Simulation summary

We ran r²SCAN on CdLiNaO2 (P3m1) and found that its formation enthalpy is -1.50 eV atom⁻¹.
When ordered CaMg0.75Hg0.25 (Im-3m) is calculated with r²SCAN, the formation enthalpy is -0.19 eV atom⁻¹.
When NaPZn (P4/nmm) is calculated with r²SCAN, the phonon-renormalized hole mass (Fröhlich polaron) is 0.539 mₑ, the electron Fröhlich coupling constant α is 0.73, the Eb of the large electron polaron is 26.1 meV, the Fröhlich coupling constant for holes is 1.03, the large hole polaron binding energy is 36.9 meV and the average LO phonon energy is 36 meV.
When alpha-Ta2C (P-3m1) is calculated with r2SCAN+rVV10, from the Fermi surface, the ⟨ħω_p⟩ is 3.93 eV.
When niobium dioxide chloride (P2_1/m) is calculated with optB86b-vdW, the mass density is 4.15 g/cm³ and the decomposition energy ΔEd (compound minus competing phases) is 14 meV per atom.
We ran r²SCAN on scheelite-type thorium germanate and found that its mass density is 7.99 g/cm³, its decomposition energy ΔEd (compound minus competing phases) is -8 meV per atom and its atomisation energy per atom is 6.55 eV atom⁻¹. Experiment gives ThGeO4 (I41/a) a density of 7.98 g/cm³ (scheelite (α), directly measured density).
We ran r2SCAN+rVV10 on As3Ca2Mn4P (C2/m) and found that its net spin moment is 0.00 Bohr magnetons per atom.
When beryllium metaphosphate (Cc) is calculated with r2SCAN+rVV10, the formation enthalpy is -2.50 eV atom⁻¹.
We ran r²SCAN on ClF6GeK3 (P4/mbm) and found that its net spin moment is 0.00 Bohr magnetons per atom.
When Ca3H2Sn (Cmcm) is calculated with HSE06, the theoretical direct gap Eg^dir is 0.55 eV.
When MgNa2P (P4/nmm) is calculated with r²SCAN, the r2SCAN electron-phonon resistivity at 300 K in the lowest-resistivity direction is 8.80 micro-ohm cm, the r2SCAN electrical resistivity anisotropy ratio (max/min) is 70.50, the electrical resistivity due to phonon scattering at 77 K, calculated with Ziman's formula and the r2SCAN functional is 2.38 micro-ohm cm, the temperature coefficient of resistivity (TCR) due to electron-phonon scattering at 300 K, calculated with r2SCAN is 0.353 % per K, the electron transport lifetime τtr at 300 K (Drude model, r2SCAN) is 50.5 fs and the r2SCAN plasma frequency is 2.72 eV.
We ran the Wannier-Mott model (on r2SCAN's masses and permittivity) on Br2Ge2Se (Cm) and found that its effective Bohr radius of the Mott-Wannier exciton is 22.2 Å and its Wannier-Mott exciton binding energy is 0.038 eV.
We ran r2SCAN+rVV10, averaged at 300 K on GaITe (Pnnm) and found that its avg. mh* is 0.89 mₑ.
When I4PbSn (P3m1) is calculated with rev-vdW-DF2, the theoretical direct gap Eg^dir is 2.17 eV.
When B1 lanthanum monotelluride is calculated with r²SCAN, the ρ(300 K) is 29.6 micro-ohm cm. When it is measured, the resistivity is 50 μΩ cm (NaCl type).
We ran r²SCAN on CdI4Pb (P2/m) and found that its maximum eigenvalue of the hole effective-mass tensor is 1.77 mₑ, its VB1–VB2 splitting at the VBM is 0.53 eV, its minimum CB to CB+1 separation ΔE_min around the CBM is 0.82 eV, its smallest energy separation to the next band among states near the valence band maximum is 0.40 eV, its splitting between the spin-up and spin-down conduction band minima is 0.00 eV and its depth of the highest opposite-spin valence state below the valence band maximum is 0.00 eV.
When AsO3Sb (Pbca) is calculated with HSE06+D3, the theoretical direct gap Eg^dir is 3.45 eV, the bandgap calculated with spin–orbit coupling (SOC) is 3.43 eV, the mass density is 5.09 g/cm³ and the decomposition energy ΔEd (compound minus competing phases) is 33 meV per atom.
We ran r2SCAN, Reuss's bound at 300 K on Co4Fe5Si3 (P3m1) and found that its r2SCAN-calculated K_Reuss at 300 K is 220.4 GPa.
We ran r²SCAN on MgS2 (Pa-3) (temperature: 300, carriers: holes, doping: 19) and found that its deformation potential E_def of the valence band is 1.5 eV and its ε∞ used in AMSET is 5.2.
When Ac2BaO5Pt (C2/m) is calculated with r²SCAN, the mass density is 8.84 g/cm³, the decomposition energy ΔEd (compound minus competing phases) is 203 meV per atom and the atomisation energy per atom is 5.86 eV atom⁻¹.
We ran r2SCAN+rVV10 with independent particles and r2SCAN+rVV10's gap, where absorption reaches 1 per μm on InPS4 (I-4) (remark: by direct transitions alone, 0.15 eV above the indirect gap) and found that its E(α = 1 μm⁻¹) is 2.96 eV.
When RuTh (Cmcm) is calculated with r²SCAN, the flat-surface solar absorptance is 38 %, the Q_LSP (−ε′/ε″) at 633 nm is 0.00, the optical reflectance for 633 nm light is 59 %, the visible light transmission (VLT) at 10 nm film thickness is 16 %, the polarization-dependent reflectance difference (633 nm) is 12 points and the ratio of the second-largest to the largest principal plasma energy is 0.99.
When Br2InOSc (Cmcm) is calculated with r2SCAN+rVV10, the mass density is 4.42 g/cm³, the decomposition energy ΔEd (compound minus competing phases) is 114 meV per atom and the atomisation energy per atom is 4.56 eV atom⁻¹.
We ran r2SCAN+rVV10 on ilmenite cadmium metastannate (R-3) and found that its mass density is 7.20 g/cm³, its decomposition energy ΔEd (compound minus competing phases) is 7 meV per atom and its atomisation energy per atom is 4.38 eV atom⁻¹. Experiment gives CdSnO3 (perovskite type, Pnma) a density of 7.615 g/cm³ (X-ray cell volume).